Computed values

crystal & symmetry & theory & remark & result \\
\hline
HfTi$_{2}$NbSi$_{8}$ & Pm, no. 6 & SCAN & - & density of states within about 0.4 eV of the Fermi level 0.342 states/eV per atom \\
rutile WO2 & P42/mnm & r2SCAN meta-GGA & doubtful & density of states within about 0.4 eV of the Fermi level 0.243 states/eV per atom \\
Ti$_{2}$NbAlC$_{2}$ & P3m1, no. 156 & DFT (PBE) & - & density of states within about 0.4 eV of the Fermi level 0.335 states/eV per atom \\
HfMo2TiO8 & P2/m & PBEsol+U & - & density of states within about 0.4 eV of the Fermi level 0.114 states/eV per atom; spin polarisation near the Fermi level 99.69 %; largest spin moment on one atom 1.771 μB \\